Simulation summary

r2SCAN run on BiO3Sr [R-3c] finished: CIE 1976 lightness = 36, CIELAB a* = -7, colour coordinate b* = -18, metric chroma C*_ab = 19
r2SCAN shifted to the HSE06 gap run on AgF6V [R-3m] finished: n(E ⊥ c) at 589 nm = 2.03, index of refraction along c at a wavelength of 589 nm = 2.05